{"compound": "InGaZnO4 quenched into the amorphous state at 3 K ps⁻¹", "system": "O atom (bonded to 3 Ga; 2.91 Å from the defect) at an O vacancy (charge +2; the missing O was bonded to 3 In; nearest metals In at 1.9 Å, In at 2.3 Å, In at 2.3 Å, Ga at 3.0 Å and Ga at 3.5 Å)", "method": "r2SCAN", "remark": "not checked against measurements; a learned potential made the glass; without the cell's charged background, about 0.2 eV higher per unit of positive charge; with the core hole its sign may differ", "initial-state O 1s binding-energy shift (relative to its element's mean in the defect-free film) [eV]": 0.16, "initial-state O 1s binding-energy shift (relative to the same atom without the defect) [eV]": 0.33}